P substitution for Al at the coincidence-lattice interface between IrAl(110) and O-terminated α-quartz SiO2(0001), most favorable segregation site, 1 solute per 1.27 nm², supercell with 10:6 surface cells, rotation angle 0°, in-plane strains in SiO2 of 1.4% and -0.6% | r²SCAN (remark: an idealized interface, with no sites tried inside the SiO2; the partner has distorted; the host has moments that may be an artifact) | shortest P-Ir distance from the solute: 2.40 Å | shortest P-Al distance from the solute: 2.98 Å | Bader charge of the P solute: -0.04 e | Voronoi volume of the P solute: 16.5 Å³